r2SCAN on HSE06 geometries gives a Si_Hf center in tetragonal hafnium(IV) silicate (HfSiO4) (I4_1/amd, No. 141) (charge +2, spin 1, about C1 symmetry, nucleus: O with 1 Si at 1.57 Å and 1 Hf at 2.06 Å, 2.85 Å from the atom with the most spin) (remark: a lower, rearranged state exists; in a test radical the isotropic part was over 25% off the all-electron value) an isotropic ¹⁷O hyperfine coupling a of -10.9 MHz and an axial ¹⁷O hyperfine coupling b (A∥ = a + 2b) of -9.39 MHz.
transition-state theory on RPBE//r2SCAN+rVV10 predicts that the reaction CH3* + H* → CH4(g) (recombinative desorption) at two neighbouring rebonded atoms at a step's foot (Ge-CH3 and Ge-H) on otherwise H-covered Si(001)-2×1 with rebonded SB steps (4.73 nm² cell) (remark: r2SCAN+rVV10 missed its lab check on barriers; a state with two lone dangling bonds may have a lower, spin-polarized form) has a log10 of the rate constant of crossing the barrier in s⁻¹ (400 °C) of -3.3, a log10 of the rate constant of crossing the barrier in s⁻¹ (600 °C) of 0.5, a log10 of the rate constant of crossing the barrier in s⁻¹ (800 °C) of 2.8 and a log10 of the rate constant of crossing the barrier in s⁻¹ (1000 °C) of 4.5.
ωB97M-V//ωB97X-D3(BJ) predicts that gaseous RhMeF⁺ (triplet, cation of: fluoro(methyl)rhodium) (remark: the singlet is spin-contaminated, so the true gap may differ much) has an electronic energy of the singlet relative to the triplet of 0.15 eV.
rev-vdW-DF2 gives the Ta(NH2)(HI)I3 adsorbate on an ε-TaN(10-11) slab with N termination (remark: some starts fell apart, so it may be short-lived) a shortest bond from adsorbate Ta to surface N of 1.95 Å, a shortest bond from adsorbate Ta to surface Ta of 2.96 Å, a shortest bond from adsorbate I to surface Ta of 2.87 Å, a shortest bond from adsorbate N to surface Ta of 2.21 Å, a longest Ta-I bond length within the adsorbate of 3.06 Å and a I-H bond length within the adsorbate of 1.66 Å.
harmonic transition-state theory on optB88-vdW//rev-vdW-DF2 predicts that the loss of one H atom from adsorbed CHOH to the Mo(110) surface, leaving COH* and H* (remark: the same calculation in rev-vdW-DF2 missed its lab check on barriers) has a log10 of the forward rate constant in s⁻¹ (200 °C) of 12.2, a log10 of the forward rate constant in s⁻¹ (300 °C) of 12.4, a log10 of the forward rate constant in s⁻¹ (400 °C) of 12.6 and a log10 of the backward rate constant in s⁻¹ (300 °C, per site at unit coverages) of 4.5.
r2SCAN-D4//PBE0-D3(BJ) gives the gas-phase reaction Zr(NMe2)3(acac) → Zr(NMe2)3 + acac (acac: acetylacetonato) (remark: not checked against measurements) a bond dissociation enthalpy at 298 K of 489.6 kJ/mol.
ωB97M-V//r2SCAN+rVV10 gives the reaction Si-H* + SiMe3(NEt2) → Si-SiMe3* + HNEt2 (ligand exchange on a hydrogen-ended surface) on Si(100)-(2×1), with one H on each dimer atom (1.18 nm² cell) (remark: not checked against measurements) an adsorption energy before reaction (negative if bound) of -0.69 eV, a reaction energy (from the separated reactants to the separated products) of 0.07 eV, a reaction energy (from the separated reactants to the adsorbed products, before desorption) of -0.32 eV and a desorption energy of the gaseous product of 0.38 eV.
B2GP-PLYP-D3(BJ)//ωB97X-D3(BJ) gives dissociative electron ionisation of an isolated GeHBr2 molecule giving neutral GeHBr, Br⁺ and 2 outgoing electrons (remark: not checked against measurements) a thermochemical threshold energy at 0 K of 13.71 eV.